With RPBE, we obtain for vanadium on a lattice site in ferrite (iron) (remark: this method missed its lab check) a relaxation volume of 3.1 Å³, a slope of the formation energy with tensile biaxial strain in the (110) plane of -38 meV/% and a slope of the formation energy with tensile strain under uniaxial stress along [100] of -10 meV/%.